Computed values

Calculations on LiN2U (I41/amd, No. 141) with DFT-r2SCAN yield a maximum local moment m_max of 0.95 μ_B, a μ_0M_s of 0.00 T and an energy gain of the FM state over the most stable alternative spin configuration of -34 meV per magnetic atom.
Calculations on Ca2FeIrO6 (P21/c) with DFT-r2SCAN yield a maximum local moment m_max of 3.75 μ_B, a μ_0M_s of 0.00 T and a magnitude of the spin polarisation of the Fermi-level density of states of 0.0 %.
Calculations on CrF3 (P6322, No. 182) with r2SCAN+U yield a maximum local moment m_max of 2.40 μ_B, a μ_0M_s of 0.00 T and an energy gain of the FM state over the most stable alternative spin configuration of -15 meV per magnetic atom. In experiments on CrF3 (rhombohedral VF3 type, R-3c), the ordered moment is 3 μB (for Cr, neutron diffraction).
Calculations on Y2UO5 (R-3m) with DFT-r2SCAN yield a maximum local moment m_max of 1.67 μ_B, a μ_0M_s of 0.21 T and an energy gain of the FM state over the most stable alternative spin configuration of 3 meV per magnetic atom.
With DFT-r2SCAN, we obtain for CrFe2InS6 (C2/c, No. 15) a maximum local moment m_max of 3.44 μ_B, a μ_0M_s of 0.00 T and an energy gain of the FM state over the most stable alternative spin configuration of -187 meV per magnetic atom.
Calculations on FeGa2 (Fmmm, No. 69) with DFT-r2SCAN yield a maximum local moment m_max of 2.46 μ_B, a μ_0M_s of 0.00 T, a magnitude of the spin polarisation of the Fermi-level density of states of 0.0 % and an energy gain of the FM state over the most stable alternative spin configuration of -55.1 meV per magnetic atom.
With r2SCAN+rVV10, we obtain for Fe2NaO6Os (R3, No. 146) a maximum local moment m_max of 3.82 μ_B, a μ_0M_s of 0.77 T and an energy gain of the FM state over the most stable alternative spin configuration of 3 meV per magnetic atom.
With DFT-r2SCAN, we obtain for Sr2FeIrO6 (C2/m) (remark: the magnetic order is undecided) a maximum local moment m_max of 3.81 μ_B, a μ_0M_s of 0.47 T, a magnitude of the spin polarisation of the Fermi-level density of states of 100 % and an energy gain of the FM state over the most stable alternative spin configuration of 3 meV per magnetic atom.
With DFT-r2SCAN, we obtain for CsMo2O8V (P-3m1, No. 164) (remark: the magnetic order is undecided) a maximum local moment m_max of 1.39 μ_B and a μ_0M_s of 0.10 T.
With DFT-r2SCAN, we obtain for Cl7CuMo2 (P21/m, No. 11) a maximum local moment m_max of 1.76 μ_B, a μ_0M_s of 0.00 T and an energy gain of the FM state over the most stable alternative spin configuration of -555 meV per magnetic atom.
With DFT-r2SCAN, we obtain for Li2MnO6Te (R-3, No. 148) a maximum local moment m_max of 2.48 μ_B, a μ_0M_s of 0.00 T and an energy gain of the FM state over the most stable alternative spin configuration of -4 meV per magnetic atom.
With DFT-r2SCAN, we obtain for FeO6Y3 (Cmc21, No. 36) a maximum local moment m_max of 3.62 μ_B, a μ_0M_s of 0.44 T and an energy gain of the FM state over the most stable alternative spin configuration of 1 meV per magnetic atom.